Formula	Space group	Theory	Result
Sc5Pt4Sn	P4/mmm, tetragonal	DFT-r2SCAN	minimum scandium–platinum bond distance d_min 2.83 Å; minimum scandium–tin bond distance d_min 3.19 Å
Ra2LuAmO6	Fm-3m	DFT-r2SCAN	minimum americium–oxygen bond distance d_min 2.14 Å; minimum lutetium–oxygen bond distance d_min 2.20 Å; minimum radium–oxygen bond distance d_min 3.07 Å
Nb2RuPt6	C2/m, monoclinic	DFT-r2SCAN	minimum niobium–platinum bond distance d_min 2.66 Å; nearest-neighbour Pt–Pt distance 2.68 Å; minimum niobium–ruthenium bond distance d_min 2.71 Å
SrBiCuS3	Pnma, orthorhombic	DFT-r2SCAN	minimum copper–sulfur bond distance d_min 2.30 Å; minimum bismuth–sulfur bond distance d_min 2.64 Å; minimum strontium–sulfur bond distance d_min 3.02 Å
VPt9In2	P4/mmm	DFT-r2SCAN	nearest-neighbour Pt–Pt distance 2.72 Å; minimum vanadium–platinum bond distance d_min 2.72 Å; minimum platinum–indium bond distance d_min 2.81 Å
ordered Ta0.4375Nb0.5625	Pm-3m, cubic	DFT-r2SCAN	nearest-neighbour Nb–Nb distance 2.86 Å; minimum tantalum–niobium bond distance d_min 2.86 Å
MnNiPtIn	F-43m, cubic	DFT-r2SCAN	minimum manganese–nickel bond distance d_min 2.70 Å; minimum manganese–platinum bond distance d_min 2.70 Å; minimum nickel–indium bond distance d_min 2.70 Å
NiRhPd2	Cm, monoclinic	DFT-r2SCAN	minimum nickel–rhodium bond distance d_min 2.58 Å; minimum nickel–palladium bond distance d_min 2.64 Å; minimum rhodium–palladium bond distance d_min 2.65 Å